Calculated properties

G0W0@r2SCAN, before the exciton run on La2TiO3S2 in Cm finished: calculated G₀W₀ quasiparticle gap (excitonic effects neglected) = 3.67 eV
G0W0@r2SCAN, before the exciton run on MgPdF6 in R-3 finished: calculated G₀W₀ quasiparticle gap (excitonic effects neglected) = 5.69 eV